Calculations on TaVN₂ (tantalum vanadium nitride) (space group #174) (+0.75% uniaxial strain parallel to [0001]) with DFT-PBE yield an avg. transverse strain ε_T of -0.131 %.